Calculated properties

r2SCAN meta-GGA gives ZrCoGe(010) (Pnma, #62) (5.8 Å thick layer) an avg. NN distance rNN of 2.479 angstrom, a geometric slab thickness excluding atomic radii of 4.270 angstrom and a minimum nearest-neighbour distance of 2.355 angstrom. DFT (PBEsol) gives Pd2Te3 (R-3c, #167) an atomic volume of 23.7 Å^3/atom. DFT (PBEsol) predicts that a thin film exposing the (110) face of Hf3RuZn2 (t ≈ 9 Å, outermost Ru atoms replaced with Os) has a D(E) averaged from about 0.2 eV below to about 0.2 eV above EF of 0.695 states/eV per atom. HSE06 hybrid DFT predicts that a neutral Nb interstitial in Nb10Sn7 (P-31m, #162) (supercell of 34 atoms) has a D(E) averaged from about 0.4 eV below to about 0.4 eV above EF of 0.472 states/eV per atom.